Calculated properties

In the lab, WSe2 (P63/mmc) shows a smallest direct gap of 1.78 eV (2H, single crystal, 117 K, A exciton series limit, n = 2 to 5, thickness above 200 nm, exciton absorption series). At the PBE0 level, 2H-WSe2 (space group P63/mmc) shows a theoretical lowest direct bandgap of 2.903 eV.